Formula	Symmetry	System	Functional	Remark	Result	experiment
BTa₄Zn	P4/mcc	-	DFT (PBEsol)	-	cell volume per atom 14.8 Å³ per atom	-
CuGaMg₂Se₄	I-42m	-	DFT (r2SCAN)	-	calculated electronic band gap 1.43 eV	-
F₆MgPb	R-3	(01-12) facet	r2SCAN+rVV10	-	surface energy γ 0.55 J m-2	-
Fe2Al3Si3	P21/c	-	DFT (r2SCAN)	-	shear modulus 100 GPa; modulus of elasticity 247 GPa	-
CeIn₆Pd₂Sn	I4/mmm	(103) facet	RPBE	-	surface energy γ 0.64 J m-2	-
AlC₃Ta₄ MAX phase	-	(10-10) facet	DFT (r2SCAN)	-	vacuum work function 3.79 eV	-
Ta4Ga2C	Pbam	(101) surface	DFT (r2SCAN)	-	surface energy γ 2.51 J m-2	-
N₄TaTi₄	I4/m	-	r2SCAN+rVV10, for its lowest face	-	specific surface energy 1.95 J m-2; WF 3.02 eV	-
ScHf3Si4	Pmm2	(001) surface	RPBE	on the Sc side of (001), next to Sc and Si, at a higher saddle than the lowest, with the bond at 1.32 Å	DFT-RPBE transition state energy for dissociative chemisorption of N₂ 0.486 eV	-
D03 LaMg₃	-	(331) facet	r2SCAN+rVV10	-	vacuum work function 3.18 eV	-
BiAsO4	I41/a	-	r2SCAN, harmonic	-	lowest Γ-point optical phonon frequency (r2SCAN, negative if imaginary) 77 1/cm; highest Γ-point phonon frequency without LO-TO splitting (r2SCAN) 808 1/cm; lowest cell-doubling phonon frequency (r2SCAN, negative if imaginary) 43 1/cm; most negative vibrational frequency with the r2SCAN meta-GGA (0 if all frequencies are real) 0 1/cm; maximum phonon energy ħω_max (r²SCAN) 861 1/cm; average phonon frequency (r2SCAN) 359 1/cm	-
Li2Ba2Zn15	R-3m	-	r2SCAN+rVV10	-	cell volume per atom 17.3 Å³ per atom	-
HgN₁₆Y₇Zr₈	P-1	-	DFT (PBEsol)	-	cell volume per atom 12.9 Å³ per atom	-
Zr3GeO	Cmcm	(132) surface	DFT (r2SCAN)	-	vacuum work function 3.45 eV	-
BiClO₂Sn	Cmcm	-	r2SCAN+rVV10	-	cell volume per atom 18.0 Å³ per atom	-
MoO₄Sc	Pbcn	-	PBE0	-	formation energy -2.66 eV/atom	-
Co₄MgSc₅	P4/mmm	(001) facet	DFT (r2SCAN)	-	surface energy γ 0.95 J m-2	-
BaMg₁₇Y	R3m	-	DFT (r2SCAN)	-	crystal density 2.23 g/cm³; energy above the lowest-energy combination of other phases 15 meV per atom; atomization energy per atom 1.90 eV/atom; N(EF) 0.47 per eV per atom	-
triniobium aluminide	Cmcm	-	DFT (r2SCAN)	-	crystal density 7.28 g/cm³; atomization energy per atom 5.95 eV/atom; N(EF) 0.486 per eV per atom	Nb3Al (Pm-3n): density 7.272 g/cm³ (X-ray)
Ga₂HfPd	Pnma	(211) facet	DFT (r2SCAN)	-	meta-GGA (r2SCAN) adsorption energy for *H -0.70 eV; meta-GGA (r2SCAN) adsorption energy for *N -0.91 eV; r²SCAN adsorption energy difference ΔE_H* − ΔE_N* 0.214 eV	-
CuLa₃S₇Si	P6₃	start: r²SCAN, carriers: both	G0W0 from r2SCAN, with spin-orbit coupling where it matters, at 300 K	-	m*_DOS (electrons, G0W0) 0.89 m0; hole DOS effective mass (G0W0) 3.47 m0	-
FeNb₄Se₈	P6₃/mmc	-	DFT (r2SCAN)	-	highest magnetic moment on any atom 3.24 Bohr magnetons; μ_0M_s 0.14 T; magnitude of the spin polarisation of the Fermi-level density of states 4 %; energy by which FM order is favored over the best competing order 5 meV per magnetic atom	-
Cs₂Ge₃O₉Ti	P6₃/m	-	DFT (r2SCAN)	-	shear modulus 46 GPa; modulus of elasticity 113 GPa	-
barium disilicate	Cmce	-	hybrid DFT (HSE06)	-	formation energy -2.87 eV/atom	BaSi2O5 (Pnma): formation enthalpy -609 kcal/mol (298 K)
Mg₃N₄W	Pmn2₁	-	DFT (r2SCAN)	-	static dielectric constant for point-charge screening 8.8	-
Rh₂Ti₃	P4/mmm	-	DFT (r2SCAN)	-	transport spin polarisation Pt (negative for minority spin) 0.00 %; minimum directional plasma frequency 2.41 eV; largest principal plasma frequency 4.69 eV; resistivity–mean free path product 10.0 10⁻¹⁶ Ω m²; (ρλ)_min (best transport axis) 7.7 10⁻¹⁶ Ω m²; ρ0λ along the worst transport axis 25.0 10⁻¹⁶ Ω m²	-
BaGe₂Mg₂	I4/mmm	-	DFT (r2SCAN)	-	magnetization M 0.00 μB/atom	-
Cu₁₀MgY	R3m	(01-15) facet	DFT (r2SCAN)	-	surface energy γ 1.55 J m-2	-
Bi3Se4	R-3m	(0001) surface	rev-vdW-DF2	-	vacuum work function 4.86 eV	-
indium(II) sulfide	P6₃/mmc	-	r2SCAN+rVV10	-	formation energy -0.69 eV/atom	InS (Pnnm): formation enthalpy -138.1 kJ/mol (298.15 K)
AgBi₄Cu₃O₃₂W₈	P-1	-	hybrid DFT (HSE06)	-	magnetization M 0.00 μB/atom	-
O₈Sr₃Ta₂	I4₁/a	-	the study of doping limits (r2SCAN, against HSE06's band edges)	-	p-type pinning level E_pin − E_VBM 1.76 eV	-